Computed values

RhNb₃ (space group P4/mmm, no. 123), Ti atom occupying a Nb lattice site (TiNb) (next to 8 Nb), 1 in 24 by r²SCAN → N(E) within ~0.4 eV of EF 0.877 states/eV per atom
CoNb₅ (010) surface (space group Cmmm, no. 65), 13.3 Å film by r²SCAN → workfunction 4.5 eV
CoPt2Cu, (110) film, about 8 Å thick by HSE06 → calculated bandgap energy 0.0 eV
Al₅Ni₂Rh₂Ir (space group R3m, no. 160) by LDA → N(E) within ~0.2 eV of EF 0.433 states/eV per atom
infinite-layer CuCaO₂, Nb atom occupying a Cu lattice site (NbCu), 1 in 8 by r²SCAN (remark: doubtful) → substitutional energy -3.2 eV
In₂S₃ (indium sulfide) (space group R3̄c, no. 167), (101̄0) face, 7.6 Å film by PBEsol+D3(BJ) → electron affinity (EA) 4.7 eV
VWO₄ (010) surface (space group Pbcn, no. 60), 16.6 Å film by MGGAC (remark: not the ground state) → maximum site-projected spin moment 2.518 Bohr magnetons
TaCs₂I₆ (111) surface (space group Fm3̄m, no. 225), 6.6 Å film by PBEsol → N(E) within ~0.2 eV of EF 1.068 states/eV per atom